DFT results

TcBr3 [Pmmn] was studied in r2SCAN+rVV10, where its density equals 5.14 g/cm³, its energy above competing phases equals 31 meV/atom and its cohesive energy equals 3.27 eV/atom.